{"formula": "trigonal magnesium zinc telluride (MgZn5Te6)", "sg": "P-31m", "xc": "r2SCAN", "remark": "doubtful: the cell and its end members may not have kept one structure", "ΔH_mix relative to MgTe (P63/mmc) and ZnTe (P63/mmc) [meV per atom]": 13.19}
{"formula": "trigonal magnesium zinc telluride (MgZnTe2)", "sg": "P-31m", "xc": "WC", "remark": "doubtful: it includes the strain energy of another functional's geometry", "ΔH_mix relative to MgTe (P63/mmc) and ZnTe (P63/mmc) [meV per atom]": 28.04}